{"compound": "ordered In0.25Al0.75Sb", "space_group": "P-43m, no. 215", "system": "Sb_{Al} center", "method": "r2SCAN+rVV10 with HSE06 band edges", "ε(+2/+1) − E_v [eV]": 0.40, "E_c − ε(+2/+1) [eV]": 1.10, "ε(+1/0) − E_v [eV]": 0.81, "E_c − ε(+1/0) [eV]": 0.70}
{"compound": "C8H4F3N", "space_group": "P21/c, no. 14", "system": "V_{F} center, site multiplicity 4, Wyckoff letter e, coordinates 0.2 0.61 0.25", "method": "hybrid DFT (HSE06)", "ε(+1/0) − E_v [eV]": 1.39, "E_c − ε(+1/0) [eV]": 3.37, "ε(0/-1) − E_v [eV]": 4.31, "E_c − ε(0/-1) [eV]": 0.46}
{"compound": "Ge2S3", "space_group": "Pnma", "system": "S vacancy, site 4c at 0.27 0.25 0.71", "method": "r2SCAN+rVV10 with HSE06 band edges", "remark": "further charges may be stable", "ε(+2/0) − E_v [eV]": 0.07, "E_c − ε(+2/0) [eV]": 0.92}
{"compound": "Bi25VO40", "space_group": "C2", "system": "O vacancy, site 4c at 0.14 0.89 0.99", "method": "DD-RSH-CAM", "remark": "further charges may be stable", "ε(+2/0) − E_v [eV]": 3.15, "E_c − ε(+2/0) [eV]": 0.41}
{"compound": "chalcopyrite CuAlSe2", "space_group": "I-42d, no. 122", "system": "V_{Cu} center", "method": "hybrid DFT (HSE06)", "ε(0/-1) − E_v [eV]": 0.11, "E_c − ε(0/-1) [eV]": 2.17}
{"compound": "o-HfO2", "space_group": "Pca21, no. 29", "system": "H_{O} center, Wyckoff position 4a (0.23, 0.96, 0.75)", "method": "r2SCAN with HSE06 band edges", "remark": "further charges may be stable", "ε(+1/-1) − E_v [eV]": 4.88, "E_c − ε(+1/-1) [eV]": 1.20}
{"compound": "silver zinc gallium sulfide (AgZnGaS3)", "space_group": "Cm, #8", "system": "Sm replacing Ag", "method": "r2SCAN with HSE06 band edges", "remark": "further charges may be stable; 4f levels left out", "ε(+2/0) − E_v [eV]": 1.56, "E_c − ε(+2/0) [eV]": 0.38}
{"compound": "Bi2MgO4", "space_group": "C2/m", "system": "Sn on Bi's site", "method": "DD-RSH-CAM", "ε(+1/-1) − E_v [eV]": 2.76, "E_c − ε(+1/-1) [eV]": 1.31}